Calculated properties

Calculations on a strontium–zirconium defect pair (Sr_Hf–Zr_Hf) in monoclinic HfO2 (charge -1, spin 1/2, about C1 symmetry, nucleus: Sr with 7 O at 2.28 to 2.48 Å, part of the defect, 2.37 Å from the atom with the most spin) with r2SCAN on HSE06 geometries yield a CQ(⁸⁷Sr) of 77.9 MHz and a Voronoi atomic spin population ρ of 0.018 electrons.